Calculated properties

F_O-doped α-Ga₂O₃ (R-3c) at 2.08% O-site occupancy (1.3×10^21 cm^-3), neutral dopants in a periodic supercell, undoped r2SCAN lattice parameters, without SOC; LAK on r2SCAN geometries (remark: not checked against measurements); Fermi level relative to the conduction band minimum 1.250 eV
InAlP2 (P-4m2) with Si on 3.12% of the In sites (3.4×10²⁰ cm⁻³), ordered alloy, periodic array of neutral dopants, at the undoped r2SCAN lattice, no spin-orbit coupling; r2SCAN (remark: not checked against measurements); Fermi level position above the conduction band edge of the undoped host in the rigid-band approximation (RBA) at the same electron count 0.182 eV; N(EF) of the undoped host with rigid bands filled to the same electron concentration 3.5e+21 per eV per cm³
3C-SiC (F-43m) with S on 1.56% of the Si sites (7.6×10²⁰ cm⁻³), periodic array of neutral dopants, at the undoped r2SCAN lattice, site symmetry -43m, no spin-orbit coupling; r2SCAN (remark: not checked against measurements; another form is close in energy, and other methods may prefer it); Fermi level relative to the conduction band minimum 0.576 eV
ZnTe (F-43m) with Al replacing 3.12% of the Zn atoms (5.6×10²⁰ cm⁻³), periodic dopant array, charge state q = 0, cell fixed to the undoped r2SCAN+rVV10 lattice, no SOC; HSE06 on r2SCAN geometries (remark: not checked against measurements; the sampled k-points may miss some valleys); Fermi level relative to the conduction band minimum 0.625 eV
MgZnO₂ in space group Pmc2₁ doped to 1.3×10²¹ cm⁻³ with Cl on the O sublattice (3.12% of sites), ordered alloy, periodic array of neutral dopants, site beside 2 Mg and 2 Zn, at the undoped r2SCAN lattice, site symmetry m, no spin-orbit coupling; LAK on r2SCAN geometries (remark: not checked against measurements; another form is close in energy, and other methods may prefer it); Fermi level position above the conduction band edge of the undoped host in the rigid-band approximation (RBA) at the same electron count 1.084 eV; N(EF) of the undoped host with rigid bands filled to the same electron concentration 2.3e+21 per eV per cm³
InGaZnO₄ in the R3m structure with 2.78% I occupancy of the O positions (dopant density 1.4×10²¹ cm⁻³), layered host with Ga and Zn in separate planes, neutral periodic dopants, site surrounded by 1 Ga and 3 Zn, undoped r2SCAN lattice kept, no SOC; LAK on r2SCAN geometries (remark: not checked against measurements); Fermi level position above the conduction band edge of the undoped host in the rigid-band approximation (RBA) at the same electron count 1.309 eV; N(EF) of the undoped host with rigid bands filled to the same electron concentration 2.1e+21 per eV per cm³
MgZnO₂ in space group Pmc2₁ doped to 1.3×10²¹ cm⁻³ with Si on the Zn sublattice (6.25% of sites), neutral dopants arranged periodically in an ordered alloy, fixed undoped r2SCAN cell, without spin-orbit interaction; LAK on r2SCAN geometries (remark: not checked against measurements); Fermi level position above the conduction band edge of the undoped host in the rigid-band approximation (RBA) at the same electron count 1.553 eV; N(EF) of the undoped host with rigid bands filled to the same electron concentration 3.4e+21 per eV per cm³
I-substituted In₂O₃ (Ia-3, 2.08% of O atoms replaced, dopant density 9.5×10²⁰ cm⁻³), neutral dopants in a periodic supercell, undoped r2SCAN lattice parameters, without SOC; HSE06 on r2SCAN geometries (remark: not checked against measurements); Fermi level relative to the conduction band minimum 1.213 eV
Ge-doped InGaZnO₄ (R3m, 4% of Ga sites, 4.9×10²⁰ cm⁻³), crystal with separate Ga and Zn layers, neutral dopants in a periodic supercell, undoped r2SCAN lattice parameters, without SOC; LAK on r2SCAN geometries (remark: not checked against measurements); Fermi level relative to the conduction band minimum 0.763 eV
AlP (F-43m) at 6.25% Sn occupancy of the Al site (1.5×10²¹ Sn atoms per cm³), neutral dopants in a periodic supercell, undoped r2SCAN lattice parameters, without SOC; TASK on r2SCAN geometries (remark: not checked against measurements); Fermi level position above the conduction band edge of the undoped host in the rigid-band approximation (RBA) at the same electron count 0.550 eV; N(EF) of the undoped host with rigid bands filled to the same electron concentration 5.1e+21 per eV per cm³
ZnTe (F-43m) with I replacing 1.56% of the Te atoms (2.8×10²⁰ cm⁻³), periodic dopant array, charge state q = 0, cell fixed to the undoped r2SCAN+rVV10 lattice, no SOC; TASK on r2SCAN geometries (remark: not checked against measurements; the sampled k-points may miss some valleys); Fermi level relative to the conduction band minimum 0.395 eV
CdTe (F-43m) with I replacing 3.12% of the Te atoms (4.5×10²⁰ cm⁻³), periodic dopant array, charge state q = 0, cell fixed to the undoped r2SCAN+rVV10 lattice, no SOC; HSE06 on r2SCAN geometries (remark: not checked against measurements); Fermi level position above the conduction band edge of the undoped host in the rigid-band approximation (RBA) at the same electron count 1.035 eV; N(EF) of the undoped host with rigid bands filled to the same electron concentration 1.6e+21 per eV per cm³
P-4m2 phase of InAlP₂ with silicon substituted for 6.25% of its aluminum atoms (6.8×10²⁰ dopants per cm³), neutral dopants arranged periodically in an ordered alloy, fixed undoped r2SCAN cell, without spin-orbit interaction; TASK on r2SCAN geometries (remark: not checked against measurements); Fermi level position above the conduction band edge of the undoped host in the rigid-band approximation (RBA) at the same electron count 0.159 eV; N(EF) of the undoped host with rigid bands filled to the same electron concentration 4.7e+21 per eV per cm³
Sb_Mg-doped MgZnO₂ (Pmc2_1, 3.12% of Mg sites, 6.6×10^20 cm^-3), neutral dopants arranged periodically in an ordered alloy, fixed undoped r2SCAN cell, without spin-orbit interaction; TASK on r2SCAN geometries (remark: not checked against measurements); height of the Fermi level above the conduction band bottom in the undoped crystal with the same free-electron density and a uniform neutralising background 0.691 eV
InGaZnO4 (R3m) with V on 11.1% of the Zn sites (1.4×10²¹ cm⁻³), crystal with Ga and Zn in separate layers, periodic array of neutral dopants, at the undoped r2SCAN lattice, no spin-orbit coupling; HSE06 on r2SCAN geometries (remark: not checked against measurements); Fermi level position above the conduction band edge of the undoped host in the rigid-band approximation (RBA) at the same electron count 1.329 eV; N(EF) of the undoped host with rigid bands filled to the same electron concentration 2e+21 per eV per cm³
γ-polytype InSe (R3m) where Br occupies 2% of the Se sites, dopant density 3.4 × 10²⁰ cm⁻³, bulk layered crystal, neutral dopants (q = 0) in a periodic array, site coordinated by 3 In in the higher-z half of its layer, cell vectors fixed at the undoped r2SCAN+rVV10 lattice, site symmetry 3m, no spin-orbit interaction; LAK on r2SCAN+rVV10 geometries (remark: not checked against measurements; another form is close in energy, and other methods may prefer it; the sampled k-points may miss some valleys); height of the Fermi level above the conduction band bottom in the undoped crystal with the same free-electron density and a uniform neutralising background 0.607 eV
anatase TiO₂ (I41/amd) doped with Cl on 3.12% of the O sites (1.8×10²¹ cm⁻³), dopants neutral and periodically arranged, cell fixed at undoped r2SCAN, Wyckoff site symmetry m, no SOC; LAK on r2SCAN geometries (remark: not checked against measurements; the Fermi level is uncertain); Fermi level relative to the conduction band minimum 0.412 eV
Ce-doped Zn₂SnO₄ (P₄₁₂₂), 12.5% Ce_Zn, 3.1×10²¹ cm⁻³, neutral dopant in a periodic supercell, site coordinated by 4 O, undoped r2SCAN lattice parameters, without SOC; r2SCAN (remark: not checked against measurements); Fermi level position above the conduction band edge of the undoped host in the rigid-band approximation (RBA) at the same electron count 1.912 eV; N(EF) of the undoped host with rigid bands filled to the same electron concentration 3.6e+21 per eV per cm³
Cl_O-doped α-Ga₂O₃ (R-3c) at 2.08% O-site occupancy (1.3×10^21 cm^-3), neutral dopants in a periodic supercell, undoped r2SCAN lattice parameters, without SOC; r2SCAN (remark: not checked against measurements); Fermi level relative to the conduction band minimum 1.272 eV
AlAs (F-43m) with Si on 3.12% of the Al sites (6.8×10²⁰ cm⁻³), periodic array of neutral dopants, at the undoped r2SCAN lattice, no spin-orbit coupling; TASK on r2SCAN geometries (remark: not checked against measurements); height of the Fermi level above the conduction band bottom in the undoped crystal with the same free-electron density and a uniform neutralising background 0.357 eV
Fd-3m diamond doped to a level of 2.8×10²¹/cm³ by replacing 1.56% of its C with Sb, neutral dopants in a periodic supercell, undoped r2SCAN lattice parameters, without SOC; HSE06 on r2SCAN geometries (remark: not checked against measurements); Fermi level position above the conduction band edge of the undoped host in the rigid-band approximation (RBA) at the same electron count 0.431 eV; N(EF) of the undoped host with rigid bands filled to the same electron concentration 1e+22 per eV per cm³
Sb-doped InGaZnO₄ (R3m, 4% of Zn sites, 4.9×10²⁰ cm⁻³), crystalline, Ga and Zn in distinct layers, ordered neutral dopants, lattice constants fixed at pristine r2SCAN values, dopant site symmetry m, SOC neglected; LAK on r2SCAN geometries (remark: not checked against measurements); height of the Fermi level above the conduction band bottom in the undoped crystal with the same free-electron density and a uniform neutralising background 0.763 eV
GaSb (F-43m) at 6.25% Sn occupancy of the Ga site (1.1×10²¹ Sn atoms per cm³), periodic dopant array, charge state q = 0, cell fixed to the undoped r2SCAN+rVV10 lattice, no SOC; r2SCAN (remark: not checked against measurements; the sampled k-points may miss some valleys); height of the Fermi level above the conduction band bottom in the undoped crystal with the same free-electron density and a uniform neutralising background 0.645 eV
cubic BN (F-43m) with Se on 6.25% of the N sites (5.3×10²¹ cm⁻³), periodic array of neutral dopants, at the undoped r2SCAN lattice, no spin-orbit coupling; TASK on r2SCAN geometries (remark: not checked against measurements); height of the Fermi level above the conduction band bottom in the undoped crystal with the same free-electron density and a uniform neutralising background 1.211 eV